1. amorphous In-Ga-Zn oxide (In:Ga:Zn = 1:1:2), In atom (bonded to 5 O at 2.06 to 2.27 Å), defect-free, quenched sample 2: HSE06 on r²SCAN geometries (remark: such values missed their lab check, which had only other elements; a learned potential made the glass) quadrupole coupling C_Q of ¹¹⁵In -160 MHz
2. adsorbed N(CH$_{3}$)$_{2}$ on the Si-terminated (112) surface of tetragonal MoSi$_{2}$, slab cell with a surface area of 1.24 nm²: r²SCAN+rVV10//rev-vdW-DF2 (remark: not checked against measurements) mean formation energy per adsorbate (0.8 per nm², against CH4(g), NH3(g) and H2(g)) 0.79 eV, mean formation energy per adsorbate (1.6 per nm², against CH4(g), NH3(g) and H2(g)) 0.80 eV, mean formation energy per adsorbate (2.4 per nm², against CH4(g), NH3(g) and H2(g)) 0.85 eV, mean formation energy per adsorbate (3.2 per nm², against CH4(g), NH3(g) and H2(g)) 0.89 eV, mean formation energy per adsorbate (4.0 per nm², against CH4(g), NH3(g) and H2(g)) 0.95 eV, mean formation energy per adsorbate (4.8 per nm², against CH4(g), NH3(g) and H2(g)) 1.03 eV
3. gas-phase reaction HfCl4(NHMe2) → HfCl4 + HNMe2: ωB97M(2)//PBE0-D3(BJ) (remark: not checked against measurements) bond dissociation enthalpy at 298 K 113.1 kJ/mol
4. hydrogenated amorphous silicon, with 10% H (modelled as H12Si108), reaction Si-H + HF → Si-F + H2 of one molecule with one Si-H bond, at one 1.5 Å bond picked for a low product, with the attacked Si bonded to 1 H and 3 Si, and the leaving H to 1 Si: r²SCAN+rVV10 (remark: not checked against measurements; a learned potential made the glass; some cells of the glass have a lower form) energy of the molecule beside the bond before it reacts (relative to the free gas and the empty glass) -0.36 eV